Simulation summary

Within PET-OMat-S (machine-learned potential), Ti5Pb in Cmmm (-0.5% biaxial strain in the (001) plane) is found to have a volume per atom of 18.4 Å³/atom.
Within PBEsol, Nb2MoCo6Al3 in P4/mmm is found to have a near-Fermi-level density of states (DOS, window half-width ≈ 0.4 eV) of 0.714 states/eV per atom.